crystal  symmetry  theory  result
Cu6InO8Cl  Fm-3m  r²SCAN  magnetisation 0.12 T; spin polarisation at Fermi level 90 %
Zn2NiMn  Fm-3m  r²SCAN  magnetisation 0.87 T; spin polarisation at Fermi level 3 %
V3O5F  Amm2  r2SCAN+U  magnetisation 0.51 T
Ga3AuSc3  Imm2  r²SCAN  magnetisation 0.047 T; spin polarisation at Fermi level 24 %